Simulation summary

* PdIrBaO$_6$ (P312): PBEsol c$_{33}$ 99.38 GPa, c$_{44}$ 33.86 GPa, highest spin moment of any atom 0.995 μB, Hill-averaged Poisson ratio 0.340, isotropic aggregate V$_P$ 4.578 km/s, polycrystalline shear wave velocity 2.256 km/s
* Ta3C2S (P63/mmc): PBEsol c$_{33}$ 404.7 GPa, c$_{44}$ 205.8 GPa, Hill-averaged Poisson ratio 0.258, isotropic aggregate V$_P$ 6.014 km/s, polycrystalline shear wave velocity 3.435 km/s, elastic-constant Debye temperature T$_D$ 492.4 K